amorphous SiO2 with 4.1 OH per nm², band of the O-H stretch of hydrogen-bonded OH bonded to Si (the higher in wavenumber of 2 such; one mode per cell) at the reacting site before the step O-H* + SiMe2(NMe2)2 → O-SiMe(NMe2)2* + CH4, 1.5 nm² cell; r2SCAN+rVV10 (remark: one small patch, and a learned potential made the glass); mean length of the bonds involved in the stretch: 0.972 angstrom; longitudinal interatomic force constant (Cartesian IFC) of the bond: 44.4 eV/Å²; H-bond contact distance between H and O: 1.90 angstrom
β-Si3N4(0001) with 6.0 NH2 and 6.0 NH per nm², band of the N-H stretch of NH bonded to Mo and N (mixed with the antisymmetric N-H stretch of hydrogen-bonded NH2 bonded to N; one mode per cell) at the reacting site after the step N-MoF5* + N2H4 → N-MoF4(NHNH2)* + HF (earlier: MoF6 binds at N-H and loses F as HF; one surface proton had also moved), 1.5 nm² cell; rev-vdW-DF2 (remark: the product may have lower forms); mean length of the bonds involved in the stretch: 1.024 angstrom
otherwise hydrogen-saturated 2×1 silicon (001) surface, band of the symmetric Si-H stretch of SiH3 bonded to Si (2 modes per cell) at the reacting site after the step Si2H6(g) → SiH3* + SiH3* (at the two atoms of one dimer (bare Si and bare Si)), slab model with a cell area of 2.4 nm²; rev-vdW-DF2 (remark: the product may have lower forms); mean length of the bonds involved in the stretch: 1.497 angstrom
Ru(0001) with no preadsorbed species, band of the C-H stretch of CH3 bonded to Ru and Si (the 3rd highest in wavenumber of 3 such; one mode per cell) at the reacting site before the step Cl* + SiMe3* → SiMe3Cl (earlier: SiMe3Cl dissociates at its bond to Cl), slab model with a cell area of 1.0 nm²; GGA-PBEsol; mean length of the bonds involved in the stretch: 1.157 angstrom
otherwise H-saturated Ge(110) surface, band of the Ge-H stretch of GeH bonded to three Ge (2 modes per cell) at the reacting site after the step SiH4(g) → SiH3* + H* (at two bonded surface atoms (bare Ge and bare Ge)), slab model with a cell area of 1.4 nm²; r2SCAN+rVV10 (remark: the product may have lower forms); mean length of the bonds involved in the stretch: 1.545 angstrom; longitudinal interatomic force constant (Cartesian IFC) of the bond: 14.7 eV/Å²